formation of the SH⁻ fragment ion from gas-phase Sn(SH)4⁻ by neutral loss of Sn(SH)3 by ωB97M-V//ωB97X-D3(BJ) (remark: not checked against measurements) -> dissociation energy at 0 K 2.14 eV
tetragonal P42/nmc phase of ZrO2 with 6.25% of its cations replaced by Y, one adjacent cation plane after another along the c axis of the polar phase, and 1.56% of its O atoms removed for charge neutrality, σ = 0, Zr30Y2O63 supercell by r2SCAN+rVV10 -> average Bader charge of Y 2.26 e, average Bader charge of Zr 2.69 e, average Bader charge of O -1.35 e
substitutional N on the O site in amorphous Ga-Zn-O (Ga:Zn = 1:5), charge +1, as N bonded to an O, with O bonded to Zn at 1.99 Å, Zn at 2.14 Å, Zn at 2.22 Å, and N bonded to Zn at 1.91 Å, Ga at 2.00 Å, Zn at 2.02 Å by r²SCAN (remark: a learned potential made the glass) -> O-N bond length 1.511 Å, ω_max of the defect (harmonic, host fixed) 777 cm^-1, net atomic charge of that O from Bader analysis -0.88 e, net atomic charge of that N from Bader analysis -0.86 e
lithium–indium neutral-atom pair in isolation, lowest state found, impact parameter b = 0, vs. E_cm by scalar-relativistic CCSD(T) (remark: not checked against measurements) -> distance of closest approach r_0 at E = 1000 eV 0.330 Å, distance of closest approach r_0 at E = 3000 eV 0.1976 Å
gas-phase dissociative electron attachment e⁻ + SiF3(OiPr) → SiF2(OiPr)⁻ + F by CCSD(T)//ωB97X-D3(BJ) (remark: not checked against measurements) -> thermochemical onset at 0 K 5.04 eV
Re2Al (I4/mmm, No. 139), Re randomly substituted for Al, Al-site fraction 19%, overall site fraction 6.2/100 by GGA-PBEsol -> shortest Al–Al distance 2.82 Å, smallest separation between any aluminum atom and its nearest rhenium neighbour 2.51 Å, shortest Re–Re distance 2.54 Å
Co (Fm-3m, No. 225), vacancy-trapped carbon, FM, C–Co CN = 5, incl. E_f(vacancy), μ_C from CH4 less the released H2 by RPBE (remark: not checked against measurements) -> solution energy without ZPE correction 3.53 eV, ZPE-corrected solution energy 2.99 eV
amorphous form of InGaZnO4, O atom (bonded to 2 In and 1 Zn; 3.27 Å from the defect) at an O vacancy holding two H (charge 0; as two H on metals; the missing O was bonded to 2 In and 1 Ga; nearest metals In at 2.0 Å, Ga at 2.0 Å, In at 2.9 Å, Ga at 3.6 Å and Ga at 3.9 Å) by r²SCAN (remark: such values missed their lab check; a learned potential made the glass; includes a lasting rearrangement of the glass) -> ¹⁷O C_Q 4.99 MHz, asymmetry parameter η of the electric field gradient tensor 0.46
SiO2/Si(001), O atom (bonded to 2 Si at 1.63 to 1.67 Å with an angle of 135°; 2.4 Å from the defect's centre; 0.4 Å into the Si from the interface) at an O vacancy (charge 0; 1.4 Å into the amorphous SiO2 from the interface) in a stack by HSE06 ΔSCF (remark: atoms' shifts narrowly missed their lab check; one small model of the interface) -> O 1s core-level shift (CLS) referenced to the same atom in the defect-free cell 0.09 eV
a-GaZnO (Ga:Zn = 1:1), O atom (neighbours Ga at 1.94 Å (which has 4 O), Zn at 2.05 Å (4 O), Zn at 2.09 Å (5 O), Zn at 2.10 Å (5 O)), pristine structure from quench run 1 by r²SCAN (remark: not checked against measurements; a learned potential made the glass) -> O 1s binding energy shift without final-state effects, relative to the O average in the defect-free film 0.17 eV
β-Si3N4(0001) functionalized with NH2 at 6.0/nm² and NH at 6.0/nm², band of the twist of NH2 bonded to two Si (mixed with the Mo-N stretch of N bonded to Mo and Si; the higher in wavenumber of 2 such; one mode per cell) at the reacting site after the step N-H* + MoF6 → N-MoF5* + HF, supercell cross-section 1.5 nm² by rev-vdW-DF2 (remark: not checked against measurements; the product may have lower forms) -> I_IR per cell (E ⊥ surface) 16 km/mol
the reaction CH3C* + O* → CH2C* + OH* on Ru(0001) by RPBE//rev-vdW-DF2 (remark: not checked against measurements) -> reaction energy with each species adsorbed separately 0.75 eV